{"compound": "α-AlF3(01-12) with one added AlF3 unit", "system": "reaction Al(tfac)* + F* + Htfac(g) → Al(tfac)2* + HF(g) (tfac = trifluoroacetylacetonate) at the added Al atom (originally bonded to 5 F), 1.92 nm² cell", "method": "ωB97M-V//r²SCAN+rVV10", "remark": "not checked against measurements; a state may be metastable", "reaction energy of the ligand's uptake [eV]": -1.10}